Simulation summary

compound  symmetry  system  functional  work function [eV]
Nb2Co3Zn2  R-3m  (0001) surface, 12.6 Å thin film  BLYP  3.42